Calculated properties

rev-vdW-DF2 predicts that a neutral C vacancy in NaBa4CuC2O10 (I-42m) (36-atom cell, from the pure elements) (remark: doubtful: it includes the strain energy of another functional's geometry) has a defect formation energy of 6.46 eV.

DFT-PBEsol predicts that neutral Ge on the Zn site in ZnGeN<sub>2</sub> (R3m) (28-atom cell, from the pure elements) has a defect formation energy of 0.91 eV.

rVV10 gives a neutral C vacancy (site 3 of 5) in MgC5P2H16O9Cl2 (P-1) (70-atom cell, from the pure elements) a defect formation energy of 0.87 eV.

DFT (r2SCAN) predicts that a neutral Cu-site vacancy (next to 10 Cu) in CaCu<sub>11</sub>Si (P-1) (26-atom cell, from the pure elements) has a defect formation energy of 1.18 eV.